Calculated properties

HSE06 ΔSCF predicts that an N atom (bonded to 1 H at 1.03 Å and 3 Si at 1.83 to 1.93 Å; 4.6 Å from the defect's centre; 4.7 Å into the amorphous Si2N2O from the other interface) at an O vacancy (charge +2; 2.8 Å into the amorphous Si2N2O from the interface) in a stack of Si2N2O/Si(001) interface (remark: atoms' shifts narrowly missed their lab check; one small model of the interface) has a N 1s chemical shift from the average binding energy in the bulk-like region of the amorphous Si2N2O in the absence of the defect of 3.12 eV.

r²SCAN+rVV10 predicts that the etch step (*Ge)Si(OH)3 + HF(g) → *GeH + SiF(OH)3(g) (HF breaking the last Si-Ge back bond) on slab of Ge(111) whose top-layer atoms are each capped with one H (1.25 nm² surface cell) (remark: its k-points omit Γ, so the gap may be too wide) has an E_HOMO − E_vac of the slab before reaction of -4.57 eV, a pre-reaction lowest unoccupied energy level of the slab with respect to vacuum of -3.09 eV and a slab HOMO energy vs. vacuum after reaction, with any gas-phase product removed of -4.69 eV.

HSE06 gives interstitial H near the interface of pseudomorphic Al0.5Ga0.5N on GaN(0001) (2.4 Å into the Al0.5Ga0.5N from interface 1, the Ga face, (0001), of GaN against Al0.5Ga0.5N, bonded to 1 N at charge +1, bonded to 1 Al + 2 Ga at charge -1) (remark: one site in one model; one charge is only metastable; this method missed its lab check; includes rebonding) a vertical charge transition level above the GaN VBM (charge 0 → +1) of -0.05 eV, a lattice relaxation energy following the vertical 0 → +1 transition of 3.61 eV and a configuration coordinate displacement ΔQ for the +1/0 transition of 6.7 amu^½ Å.

G0W0 from r²SCAN + r²SCAN relaxation energies gives the H_i defect in indium aluminum phosphide InAlP2 (P-4m2, No. 115) (remark: a lower state may be missing; not converged with the cell's size; not checked against measurements) an E(+/-) - E_VBM of 1.30 eV.

HSE06 predicts that vanadium (V, which isn't a vacancy) on Hf's site in HfO2 (P42/nmc) (remark: less sure for a partly filled d or f shell; a charge may not be stable; the host's gap may be too narrow; this method missed its lab check) has an E(+/0) - E_VBM of 2.62 eV, an E_CBM - E(+/0) of 3.72 eV, an E(0/-) - E_VBM of 2.83 eV and an E_CBM - E(0/-) of 3.51 eV.

HSE06-D3(BJ)//r²SCAN+rVV10 gives the ligand transfer F* + Hacac → acac* + HF, which hands acac to a top Hf atom (originally bonded to 6 F) on HfF4(-111) (1.78 nm² cell) (remark: not checked against measurements) an E_ads before reaction (negative = bound) of -1.59 eV, a reaction energy ΔE = E(separated products) − E(separated reactants) of -0.90 eV, an energy change from the separated reactants to the products as adsorbed, desorption not included of -1.25 eV and a desorption energy (E_des) of the gas-phase product of 0.35 eV.

DD-r²SCAN gives the (Zr_Al + Si_Al) complex in AlN (aluminum nitride) (most favourable atomic arrangement for each defect charge) (remark: the pair may not be bound; not checked against measurements) an Ω_rel for q = +2 with EF at the valence-band maximum of 5.4 Å^3, a relaxation volume (charge state +2, electron reservoir at the CBM) of 19.5 Å^3, a rate of change of the formation energy with equibiaxial tensile strain in (001), charge +2, Fermi level at the top of the valence band of 22 meV/%, a lowest slope of formation energy vs. tensile strain among defect orientations, uniaxial stress along [100], charge +2, Fermi level at the valence band maximum of -10 meV/% and a max. dE_f/dε over orientations (uniaxial stress ∥ [100], tensile ε > 0, q = +2, EF = E_VBM) of 18 meV/%.

r²SCAN+rVV10 gives the reaction Hf(Me2amd)3* + F* → Hf vacancy + HfF(Me2amd)3(g) (Me2amd = N,N'-dimethylacetamidinate) at a top Hf atom (originally bonded to 6 F; already out on the surface, 6.3 Å from its lattice site) on fluorinated (-111)-oriented slab of monoclinic HfO2 with 18.3 × 10¹⁴ fluorine atoms per cm² (reconstructed surface, 1.31 nm² cell) (remark: not checked against measurements; the surface has many rebuilt forms, and lower ones may exist; the surface is metastable, as it has a lower form) a desorption energy (E_des) of the etch product of 4.10 eV.